Calculated properties

## neutral Mo atom interacting with a neutral In atom in vacuum, lowest electronic state found, spin-unrestricted
scalar-relativistic r2SCAN results
remark: spin-contaminated, so the true ground state's may differ
2M_S at R = 2.2 Å: 5
2M_S at R = 2.4 Å: 5

## neutral S atom interacting with a neutral Sc atom in vacuum, lowest electronic state found, spin-unrestricted
scalar-relativistic MP2 results
remark: less sure, as one determinant describes the pair poorly; unlike r2SCAN's
2M_S at R = 1.1 Å: 3

## neutral Ar atom interacting with a neutral Cr atom in vacuum, lowest electronic state found, spin-unrestricted
scalar-relativistic LDA results
remark: unlike r2SCAN's
2M_S at R = 1.8 Å: 4

## neutral Mg atom interacting with a neutral Hf atom in vacuum, lowest electronic state found, spin-unrestricted
scalar-relativistic LDA results
remark: unlike r2SCAN's
2M_S at R = 0.3 Å: 0.00
2M_S at R = 0.6 Å: 0.00
2M_S at R = 1.4 Å: 0.00
2M_S at R = 1.8 Å: 2
2M_S at R = 2 Å: 2
2M_S at R = 2.2 Å: 2

## neutral He atom interacting with a neutral Xe atom in vacuum, lowest electronic state found, spin-unrestricted
scalar-relativistic PBE0 results
remark: unlike r2SCAN's
2M_S at R = 0.125 Å: 0.00

## an isolated pair of neutral O and Kr atoms, lowest electronic state found, spin-unrestricted
scalar-relativistic r2SCAN results
2M_S at R = 2 Å: 2
2M_S at R = 2.2 Å: 2
2M_S at R = 2.4 Å: 2
2M_S at R = 2.6 Å: 2
2M_S at R = 2.8 Å: 2

## neutral Zr atom interacting with a neutral Xe atom in vacuum, lowest electronic state found, spin-unrestricted
scalar-relativistic LDA results
remark: unlike r2SCAN's
2M_S at R = 2.2 Å: 2
2M_S at R = 2.4 Å: 2

## an isolated pair of neutral Si and Ti atoms, lowest electronic state found, spin-unrestricted
scalar-relativistic MP2 results
remark: less sure, as one determinant describes the pair poorly; unlike r2SCAN's
2M_S at R = 0.9 Å: 4

## an isolated pair of neutral Si and Cd atoms, lowest electronic state found, spin-unrestricted
scalar-relativistic r2SCAN results
2M_S at R = 0.2 Å: 2
2M_S at R = 0.25 Å: 2
2M_S at R = 0.3 Å: 2
2M_S at R = 0.35 Å: 0.00
2M_S at R = 0.4 Å: 0.00
2M_S at R = 0.45 Å: 0.00

## an isolated pair of neutral Mn and Cd atoms, lowest electronic state found, spin-unrestricted
scalar-relativistic LDA results
remark: unlike r2SCAN's
2M_S at R = 0.7 Å: 1
2M_S at R = 0.8 Å: 1
2M_S at R = 0.9 Å: 1
2M_S at R = 1.3 Å: 3
2M_S at R = 1.5 Å: 3
2M_S at R = 1.6 Å: 3

## neutral Ne atom interacting with a neutral Al atom in vacuum, lowest electronic state found, spin-unrestricted
scalar-relativistic r2SCAN results
2M_S at R = 1.5 Å: 1
2M_S at R = 1.6 Å: 1
2M_S at R = 1.8 Å: 1
2M_S at R = 2 Å: 1
2M_S at R = 2.2 Å: 1
2M_S at R = 2.4 Å: 1

## neutral K atom interacting with a neutral Cd atom in vacuum, lowest electronic state found, spin-unrestricted
scalar-relativistic r2SCAN results
2M_S at R = 2.2 Å: 1
2M_S at R = 2.4 Å: 1
2M_S at R = 2.6 Å: 1
2M_S at R = 2.8 Å: 1
2M_S at R = 3 Å: 1
2M_S at R = 3.25 Å: 1

## neutral Rh atom interacting with a neutral Ta atom in vacuum, lowest electronic state found, spin-unrestricted
scalar-relativistic r2SCAN results
remark: spin-contaminated, so the true ground state's may differ
2M_S at R = 0.4 Å: 0.00
2M_S at R = 0.8 Å: 2
2M_S at R = 1.2 Å: 0.00

## an isolated pair of neutral Ir and Pb atoms, lowest electronic state found, spin-unrestricted
scalar-relativistic LDA results
remark: unlike r2SCAN's
2M_S at R = 0.45 Å: 3

## homonuclear pair of neutral calcium atoms in isolation, lowest electronic state found, spin-unrestricted
scalar-relativistic CCSD(T) results
remark: less sure, as one determinant describes the pair poorly; unlike r2SCAN's
2M_S at R = 0.25 Å: 0.00

## neutral P atom interacting with a neutral V atom in vacuum, lowest electronic state found, spin-unrestricted
scalar-relativistic r2SCAN results
2M_S at R = 0.15 Å: 0.00
2M_S at R = 0.2 Å: 0.00
2M_S at R = 0.25 Å: 0.00
2M_S at R = 0.3 Å: 2
2M_S at R = 0.35 Å: 0.00
2M_S at R = 0.4 Å: 0.00

## neutral S atom interacting with a neutral Re atom in vacuum, lowest electronic state found, spin-unrestricted
scalar-relativistic Hartree-Fock results
remark: unlike r2SCAN's
2M_S at R = 1.6 Å: 5
2M_S at R = 1.8 Å: 5

## neutral Tc atom interacting with a neutral I atom in vacuum, lowest electronic state found, spin-unrestricted
scalar-relativistic r2SCAN results
2M_S at R = 2.4 Å: 6

## an isolated pair of neutral Sr and Cs atoms, lowest electronic state found, spin-unrestricted
scalar-relativistic r2SCAN results
2M_S at R = 1.4 Å: 3
2M_S at R = 1.5 Å: 3
2M_S at R = 1.6 Å: 1
2M_S at R = 1.8 Å: 1
2M_S at R = 2 Å: 1
2M_S at R = 2.2 Å: 1

## neutral K atom interacting with a neutral Re atom in vacuum, lowest electronic state found, spin-unrestricted
scalar-relativistic r2SCAN results
remark: spin-contaminated, so the true ground state's may differ
2M_S at R = 1.5 Å: 0.00
2M_S at R = 1.6 Å: 0.00
2M_S at R = 1.8 Å: 0.00

## neutral F atom interacting with a neutral Sc atom in vacuum, lowest electronic state found, spin-unrestricted
scalar-relativistic r2SCAN results
2M_S at R = 0.4 Å: 2
2M_S at R = 0.45 Å: 2
2M_S at R = 0.6 Å: 2
2M_S at R = 0.7 Å: 2
2M_S at R = 0.8 Å: 2
2M_S at R = 0.9 Å: 2

## an isolated pair of neutral Cu and Lu atoms, lowest electronic state found, spin-unrestricted
scalar-relativistic Hartree-Fock results
remark: unlike r2SCAN's
2M_S at R = 2 Å: 2

## an isolated pair of neutral Ti and Hg atoms, lowest electronic state found, spin-unrestricted
scalar-relativistic LDA results
remark: unlike r2SCAN's
2M_S at R = 0.6 Å: 2

## neutral Sr atom interacting with a neutral Pt atom in vacuum, lowest electronic state found, spin-unrestricted
scalar-relativistic ωB97M-V results
remark: unlike r2SCAN's
2M_S at R = 0.45 Å: 2

## neutral Zn atom interacting with a neutral Ga atom in vacuum, lowest electronic state found, spin-unrestricted
scalar-relativistic r2SCAN results
2M_S at R = 2 Å: 1
2M_S at R = 2.2 Å: 1
2M_S at R = 2.4 Å: 1

## neutral Co atom interacting with a neutral Tc atom in vacuum, lowest electronic state found, spin-unrestricted
scalar-relativistic MP2 results
remark: less sure, as one determinant describes the pair poorly; unlike r2SCAN's
2M_S at R = 1.2 Å: 2
2M_S at R = 1.5 Å: 2
2M_S at R = 1.8 Å: 2
2M_S at R = 2 Å: 4

## neutral Si atom interacting with a neutral Fe atom in vacuum, lowest electronic state found, spin-unrestricted
scalar-relativistic MP2 results
remark: unlike r2SCAN's
2M_S at R = 0.9 Å: 0.00
2M_S at R = 1.2 Å: 0.00
2M_S at R = 1.3 Å: 0.00
2M_S at R = 1.6 Å: 0.00
2M_S at R = 1.8 Å: 0.00
2M_S at R = 2 Å: 6

## neutral Pd atom interacting with a neutral Lu atom in vacuum, lowest electronic state found, spin-unrestricted
scalar-relativistic CCSD(T) results
remark: unlike r2SCAN's
2M_S at R = 0.9 Å: 1

## neutral Ti atom interacting with a neutral Bi atom in vacuum, lowest electronic state found, spin-unrestricted
scalar-relativistic r2SCAN results
remark: spin-contaminated, so the true ground state's may differ
2M_S at R = 2.2 Å: 1
2M_S at R = 2.4 Å: 1

## an isolated pair of neutral Se and La atoms, lowest electronic state found, spin-unrestricted
scalar-relativistic PBE0 results
remark: unlike r2SCAN's
2M_S at R = 1.1 Å: 1

## neutral B atom interacting with a neutral W atom in vacuum, lowest electronic state found, spin-unrestricted
scalar-relativistic MP2 results
remark: unlike r2SCAN's
2M_S at R = 0.8 Å: 1
2M_S at R = 1.6 Å: 1
2M_S at R = 1.8 Å: 1

## an isolated pair of neutral Rb and Hf atoms, lowest electronic state found, spin-unrestricted
scalar-relativistic LDA results
remark: unlike r2SCAN's
2M_S at R = 0.5 Å: 1